DFT results

SiO2 (P6222) / SCAN (remark: doubtful: it includes the strain energy of another functional's geometry) / relative energy vs. the C2221 polymorph 0.89 meV/atom